DFT results

compound & system & functional & remark & mean length of the stretching bonds [Å] & Cartesian force constant between the bond's two atoms (along the bond) [eV/Å²] & hydrogen-bond length from H to O [Å] \\
\hline
α-cristobalite SiO$_{2}$(101) surface with 4.9 single silanol groups per nm² & band of the O-H stretch of hydrogen-bonded OH bonded to Si (the higher in wavenumber of 2 such; one mode per cell) at the reacting site after the step O-H* + SiMe3(OMe) → O-SiMe2(OMe)* + CH4, cell covering 1.6 square nanometres & r2SCAN+rVV10 & the product may have lower forms & 0.973 & 43.8 & 1.88 \\